When the (131) Ta4TiB6 surface (#65) is calculated with r2SCAN, the work function is 4.38 eV.
We ran r2SCAN on ZnCd2S3 (#36) and found that its density is 4.60 g/cm³ and its cohesive energy is 2.94 eV/atom.
We ran r2SCAN+U on GaFeY2O6 (#14) and found that its formation energy is -2.97 eV per atom.
When the (10-14) rhombohedral Ni3C surface (no spin) is calculated with r2SCAN, the work function is 4.72 eV.